Compound; System; Theory; Result
gaseous ReO2F2; name: difluorodioxorhenium; ωB97M-V without VV10//ωB97X-D3(BJ); molecular dipole moment 0.43 D
gaseous Cr(CO)5(SMe2); -; PBE0-D3(BJ); "dipole moment μ 5.25 D; ε_HOMO -6.44 eV; calculated HOMO-LUMO energy gap 4.96 eV; zero-point vibrational energy 319.0 kJ mol⁻¹; S°_298 544 J/(mol K); harmonic ν̃ of the most intense IR band 2057 cm^-1"
Br + La system (two neutral atoms in free space); lowest electronic state found, positive if the La end is positive; scalar-relativistic r2SCAN; "electric dipole moment μ(r = 2.2 Å) 2.27 D; electric dipole moment μ(r = 2.4 Å) 3.10 D"
an isolated pair of neutral Hf and Au atoms; lowest electronic state found, positive if the Au end is positive; scalar-relativistic r2SCAN; "electric dipole moment μ(r = 0.45 Å) -1.44 D; electric dipole moment μ(r = 0.5 Å) -1.25 D; electric dipole moment μ(r = 0.6 Å) -4.03 D; electric dipole moment μ(r = 0.7 Å) -5.47 D; electric dipole moment μ(r = 0.8 Å) -1.93 D; electric dipole moment μ(r = 0.9 Å) -1.47 D"
gaseous P(vinyl)2; name: divinylphosphorus; ωB97M-V without VV10//ωB97X-D3(BJ); molecular dipole moment 1.11 D
gaseous Pt(PMe3)4; -; PBE0-D3(BJ); "dipole moment μ 0.00 D; ε_HOMO -4.53 eV; calculated HOMO-LUMO energy gap 4.20 eV; zero-point vibrational energy 1198.7 kJ mol⁻¹; S°_298 787 J/(mol K); harmonic ν̃ of the most intense IR band 946 cm^-1"
gaseous SiMeF3; name: trifluoro(methyl)silane; ωB97M-V without VV10//ωB97X-D3(BJ); molecular dipole moment 2.41 D
an isolated pair of neutral V and Ag atoms; lowest electronic state found, positive if the Ag end is positive; scalar-relativistic r2SCAN; "electric dipole moment μ(r = 2 Å) -1.51 D; electric dipole moment μ(r = 2.2 Å) -1.57 D; electric dipole moment μ(r = 2.4 Å) -1.68 D"
gaseous Rh(cyclo[CH2CH2CHCHCH2CHCHCH])(acac); acac: acetylacetonate; ωB97X-D3(BJ); molecular dipole moment 0.64 D
gaseous WCl6; -; PBE0-D3(BJ); "permanent dipole moment 0.00 D; ε_HOMO -9.13 eV; calculated HOMO–LUMO energy gap 4.00 eV; ZPE 21.4 kJ mol⁻¹; absolute entropy at 298 K and standard pressure 414 J/(mol K)"
gaseous LaMe3; name: trimethyllanthanum; ωB97M-V without VV10//ωB97X-D3(BJ); molecular dipole moment 4.98 D
Rb + Tc system (two neutral atoms in free space); lowest electronic state found, positive if the Tc end is positive; scalar-relativistic r2SCAN; "electric dipole moment μ(r = 1.4 Å) 0.21 D; electric dipole moment μ(r = 1.5 Å) -0.21 D; electric dipole moment μ(r = 1.6 Å) -0.56 D; electric dipole moment μ(r = 1.8 Å) -1.85 D; electric dipole moment μ(r = 2 Å) -3.60 D; electric dipole moment μ(r = 2.2 Å) -6.00 D"